Computed values

With HSE06+D3(BJ), we obtain for Bi2MgF8 in C2/m, monoclinic a calculated Eg of 6.3 eV.

Calculations on ordered Cd0.25Hg0.25Zn0.5Se in R3m, rhombohedral with Stillinger-Weber (force field) yield an elastic modulus C44 of 20.62 GPa, a Voigt-Reuss-Hill Poisson ratio ν_VRH of 0.309, a longitudinal acoustic velocity (polycrystalline average) of 3.885 km/s, a speed of sound (shear waves, polycrystal) of 2.042 km/s and a Debye temperature (elastic) of 232.0 K.

Calculations on VPt in Pm-3m (on the lattice of VRu) with LDA+SOC yield a largest atomic spin magnetic moment of 0.298 Bohr magnetons and a maximum absolute local orbital moment of 0.003 Bohr magnetons.

Calculations on ordered Sc0.4In0.4Al0.2N in R3m, rhombohedral with vdW-DF-cx yield a ΔEf of -1.2 eV/atom.

Calculations on Al3N2P in Imm2, orthorhombic ((001) biaxial strain, ε = -0.8%) with r²SCAN yield a d_max from Al to its first coordination shell of 1.947 Å and a lattice strain Δd/d0 of the (001) planes of 0.884 %.

Calculations on zinc blende aluminium arsenide in F-43m, cubic (uniaxially strained by +3% along [110], zero transverse strain) with r²SCAN yield an energy relative to the unstrained structure of 8.845 meV per atom and a uniaxial stress (+ tensile, − compressive) of 4.029 GPa.

Calculations on PbInO3 in P-31m, trigonal with GGA-PBEsol yield a G_VRH of 19.30 GPa, an E_Hill of 52.37 GPa, an elastic modulus C11 of 126.5 GPa, an elastic modulus C12 of 50.41 GPa, an elastic modulus C13 of 36.19 GPa and an elastic modulus C33 of 74.66 GPa.

With sX-LDA, we obtain for In2AlGaSe4 in C2 a calculated Eg (direct) of 1.385 eV.